Formula	Symmetry	Method	Cell volume per atom [Å3/atom]
La2 O6 Pb1 Sn1	R3, #146	MACE-MPA-0 (machine-learned potential)	17